Computed values

Formula  Symmetry  Functional  Real part of the dielectric function at 633 nm  Imaginary part of the dielectric constant at a wavelength of 633 nm
Y-Hg-Cd-Ga compound Y3HgCd3Ga2  P-62m, #189  r2SCAN  6.2  25
Mg-Ti-In compound MgTiIn2  P4/mmm, #123  r2SCAN  7.2  23
La2NiCuC (lanthanum nickel copper carbide)  P4/mmm, #123  r2SCAN  0.59  14
Y-Pd-Au-Zn compound YPdAuZn  R3m, #160  r2SCAN  -7.8  10
Mg-Ni-Ir-In compound MgNiIrIn  F-43m, #216  r2SCAN  -6.2  16
TiCuGeAs  P4/nmm, #129  r2SCAN  6.7  20
Mg7Ag2  P-3m1  r2SCAN  -30  18
Ti-Re-Rh compound Ti5Re4Rh  P4/mmm, #123  r2SCAN  3.7  22
Sc2TiZn  P4/mmm  r2SCAN  -0.82  16
FeCo2InC  P4/mmm  r2SCAN  3.2  19
CaPd8  I4/mmm  r2SCAN  -9.7  18
Ba-Mg-Au-Ga compound BaMgAu4Ga2  R-3m, #166  r2SCAN  -6.3  15
Mg-Rh-Pd compound Mg2RhPd  P4/mmm, #123  r2SCAN  -7.6  18
Sr2Pd5As2 (strontium palladium arsenide)  P4/mmm, #123  r2SCAN  1.3  11
Sr-Cu-In compound SrCu3In3  Pmmn, #59  r2SCAN  -12  13
Ba2SnAs2 (barium tin arsenide)  P4/mbm, #127  r2SCAN+rVV10  7.9  14
Mg-Ni compound Mg2Ni  I4/mcm, #140  r2SCAN  -3.9  16
CaRh2Ge (calcium rhodium germanide)  P63/mmc, #194  r2SCAN  -5.0  19
Pd2IrTe2 (palladium iridium telluride)  Ibam, #72  r2SCAN  0.69  21
Hf-Zr-Al compound Hf3Zr2Al  Cmmm, #65  r2SCAN  -4.6  20
MnRuGe (manganese ruthenium germanide)  P-62m, #189  r2SCAN  12  21
Hf-Zr-In compound Hf2ZrIn  P4/mmm, #123  r2SCAN  -7.6  22
HfCoPdGa  F-43m  r2SCAN  5.8  14
Mg-Ag-Sn compound Mg2Ag8Sn  C2/m, #12  r2SCAN  -17  9.8